The C_{i}-F_{i} complex in elemental silicon (Si) (charge 0, spin 1/2, about Cs symmetry, nucleus: Si with 4 Si at 2.30 to 2.37 Å, 3.4 Å from the atom with the most spin, mean of 2 alike) was studied in PBEsol on HSE06 geometries (remark: sensitive to the k-mesh; the isotropic part lacks core polarization), where its ²⁹Si Fermi contact term equals -32.1 MHz and its A_dip(²⁹Si) (A∥ = A_iso + 2A_dip) equals -3.45 MHz.